According to r2SCAN, tantalum disilicide (P6<sub>2</sub>22, No. 180) (C40, [0001](11-20) shear, all other σ<sub>ij</sub> = 0) has a deformation energy (19.2% strain in shear) of 226.5 meV per atom, a deformation energy (20.2% strain in shear) of 244.8 meV per atom, a deformation energy (20.6% strain in shear) of 254.3 meV per atom, a deformation energy (21% strain in shear) of 262.1 meV per atom, a deformation energy (21.4% strain in shear) of 270.7 meV per atom and a deformation energy (21.9% strain in shear) of 278.1 meV per atom. According to r2SCAN, aluminum nitride (F-43m, No. 216) ((111)[11-2] shear loading, all other σ<sub>ij</sub> = 0) has a deformation energy (21% strain in shear) of 92.2 meV per atom, a deformation energy (24.5% strain in shear) of 118.4 meV per atom, a deformation energy (28% strain in shear) of 146.2 meV per atom, a deformation energy (31.5% strain in shear) of 175.5 meV per atom, a deformation energy (35% strain in shear) of 205.8 meV per atom and a deformation energy (38.5% strain in shear) of 235.7 meV per atom. At the r2SCAN level, Ti2AlN (P63/mmc) (MAX-phase structure, in tension along [10-10], other stresses relaxed) shows an elastic strain energy per atom under a tensile strain of 1% of 1.2 meV per atom, an elastic strain energy per atom under a tensile strain of 2.5% of 7.4 meV per atom, an elastic strain energy per atom under a tensile strain of 5% of 27.9 meV per atom, an elastic strain energy per atom under a tensile strain of 7.5% of 58.5 meV per atom, an elastic strain energy per atom under a tensile strain of 10% of 96.3 meV per atom and an elastic strain energy per atom under a tensile strain of 12.5% of 139.0 meV per atom. At the r2SCAN level, RuSi (Pm-3m) (in shear on (110) along [1-10], other stresses relaxed) shows a deformation energy (1.4% strain in shear) of 1.5 meV per atom, a deformation energy (3.5% strain in shear) of 9.3 meV per atom, a deformation energy (7% strain in shear) of 37.3 meV per atom and a deformation energy (10.5% strain in shear) of 81.7 meV per atom. According to r2SCAN, scandium trialuminide (Pm-3m, No. 221) (Cu3Au-type structure, (111) biaxial tension, in-plane strains equal, out-of-plane direction relaxed) (remark: past the first instability in r2SCAN) has an elastic strain energy per atom under a biaxial strain of 12% of 229.0 meV per atom, an elastic strain energy per atom under a biaxial strain of 14% of 291.1 meV per atom, an elastic strain energy per atom under a biaxial strain of 16% of 355.3 meV per atom, an elastic strain energy per atom under a biaxial strain of 18% of 421.0 meV per atom, an elastic strain energy per atom under a biaxial strain of 20% of 488.0 meV per atom and an elastic strain energy per atom under a biaxial strain of 22% of 555.8 meV per atom. According to r2SCAN, germanium nitride (P6<sub>3</sub>/m, No. 176) (isostructural with β-Si<sub>3</sub>N<sub>4</sub>, shear plane (01-10), shear direction [0001], remaining stresses relaxed) has a deformation energy (1.4% strain in shear) of 0.5 meV per atom, a deformation energy (3.5% strain in shear) of 3.3 meV per atom, a deformation energy (7% strain in shear) of 13.3 meV per atom, a deformation energy (10.5% strain in shear) of 29.6 meV per atom, a deformation energy (14% strain in shear) of 52.1 meV per atom and a deformation energy (17.5% strain in shear) of 80.3 meV per atom. According to r2SCAN, platinum silicide (Pnma, No. 62) (MnP-type, b < a < c, uniaxial tension along [001], all other stress components relaxed) (remark: in r2SCAN the structure is unstable, or nearly so, even before it's strained) has an elastic strain energy per atom under a tensile strain of 1% of 1.0 meV per atom, an elastic strain energy per atom under a tensile strain of 2.5% of 5.9 meV per atom, an elastic strain energy per atom under a tensile strain of 5% of 22.7 meV per atom, an elastic strain energy per atom under a tensile strain of 7.5% of 48.5 meV per atom, an elastic strain energy per atom under a tensile strain of 10% of 80.6 meV per atom and an elastic strain energy per atom under a tensile strain of 11.2% of 98.1 meV per atom. According to r2SCAN, GeTe (R3m) (polar rhombohedral structure, in shear on (11-20) along [-1101], other stresses relaxed) has a deformation energy (1.4% strain in shear) of 0.7 meV per atom, a deformation energy (3.5% strain in shear) of 4.0 meV per atom and a deformation energy (5.2% strain in shear) of 8.6 meV per atom. According to r2SCAN, calcium oxide (Fm-3m, No. 225) (under uniaxial tension along [111], all other stress components relaxed) (remark: past the first instability in r2SCAN) has an elastic strain energy per atom under a tensile strain of 20% of 334.9 meV per atom, an elastic strain energy per atom under a tensile strain of 22.5% of 419.3 meV per atom, an elastic strain energy per atom under a tensile strain of 25% of 511.2 meV per atom, an elastic strain energy per atom under a tensile strain of 27.5% of 609.7 meV per atom, an elastic strain energy per atom under a tensile strain of 30% of 714.2 meV per atom and an elastic strain energy per atom under a tensile strain of 32.5% of 823.8 meV per atom. According to r2SCAN, niobium nitride (Fm-3m, No. 225) (under uniaxial compression along [111], all other stress components relaxed) (remark: in r2SCAN the structure is unstable, or nearly so, even before it's strained) has a stored elastic energy at 0.8% strain in compression of 0.4 meV per atom, a stored elastic energy at 2% strain in compression of 2.6 meV per atom, a stored elastic energy at 4% strain in compression of 11.8 meV per atom, a stored elastic energy at 6% strain in compression of 29.7 meV per atom, a stored elastic energy at 8% strain in compression of 56.7 meV per atom and a stored elastic energy at 10% strain in compression of 91.9 meV per atom. According to r2SCAN, an ordered alloy formed by replacing 1 out of every 16 Ge atoms with Ga in germanium (Fd-3m, No. 227) (electrically neutral R3m cell of Ge<sub>15</sub>Ga, tensile test along [111], fully relaxed apart from the imposed strain) has an elastic strain energy per atom under a tensile strain of 15% of 172.1 meV per atom, an elastic strain energy per atom under a tensile strain of 17.5% of 222.5 meV per atom, an elastic strain energy per atom under a tensile strain of 18.6% of 246.2 meV per atom, an elastic strain energy per atom under a tensile strain of 20% of 274.0 meV per atom and an elastic strain energy per atom under a tensile strain of 22.5% of 323.8 meV per atom. According to r2SCAN, trinickel silicide (Pm-3m, No. 221) (L12, (111)[11-2] shear, remaining stress components relaxed to zero) (remark: past the first instability in r2SCAN) has a deformation energy (21% strain in shear) of 88.1 meV per atom. At the r2SCAN level, an ordered alloy formed by replacing 1 out of every 8 Ti atoms with Mn in titanium nitride (Fm-3m, No. 225) (neutral Ti7MnN8 cell of symmetry Fm-3m, in tension along [100], other stresses relaxed) shows an elastic strain energy per atom under a tensile strain of 1% of 1.4 meV per atom, an elastic strain energy per atom under a tensile strain of 2.5% of 8.3 meV per atom, an elastic strain energy per atom under a tensile strain of 5% of 29.9 meV per atom, an elastic strain energy per atom under a tensile strain of 7.5% of 61.1 meV per atom, an elastic strain energy per atom under a tensile strain of 10% of 98.8 meV per atom and an elastic strain energy per atom under a tensile strain of 12.5% of 140.4 meV per atom. At the PBEsol level, iron (Im-3m, No. 229) ((110)[001] shear loading, all other σ<sub>ij</sub> = 0) shows a deformation energy (1.4% strain in shear) of 0.9 meV per atom, a deformation energy (3.5% strain in shear) of 5.4 meV per atom, a deformation energy (7% strain in shear) of 21.0 meV per atom, a deformation energy (10.5% strain in shear) of 44.8 meV per atom, a deformation energy (14% strain in shear) of 74.6 meV per atom and a deformation energy (17.5% strain in shear) of 111.0 meV per atom. According to r2SCAN, BAs (F-43m) (in uniaxial strain normal to (100), lateral lattice held) has an elastic strain energy per atom under a tensile strain of 1.2% of 1.8 meV per atom, an elastic strain energy per atom under a tensile strain of 3% of 10.8 meV per atom, an elastic strain energy per atom under a tensile strain of 6% of 42.2 meV per atom, an elastic strain energy per atom under a tensile strain of 9% of 92.3 meV per atom, an elastic strain energy per atom under a tensile strain of 12% of 159.6 meV per atom and an elastic strain energy per atom under a tensile strain of 15% of 242.2 meV per atom. According to r2SCAN, niobium trialuminide (I4/mmm, No. 139) (D0₂₂, [001] uniaxial compression, all other stress components zero) has a stored elastic energy at 12% strain in compression of 217.3 meV per atom, a stored elastic energy at 14% strain in compression of 291.3 meV per atom and a stored elastic energy at 16% strain in compression of 367.8 meV per atom.